Calculated properties

An O atom (bonded to 2 Ga and 2 Zn; 3.98 Å from the defect) at interstitial H (charge -1; as a hydroxyl; nearest metals In at 2.4 Å, In at 2.5 Å, Zn at 2.6 Å, Zn at 2.8 Å and Ga at 3.1 Å) in amorphous InGaZnO4 of low density (5.24 g/cm³) was studied in LAK on r²SCAN geometries (remark: such values missed their lab check; a learned potential made the glass; metals trap two of the electrons, and in HSE06 such forms are almost never as stable as charge +1; includes a lasting rearrangement of the glass), where its ¹⁷O quadrupole coupling C_Q (eQV_zz/h) equals 2.48 MHz.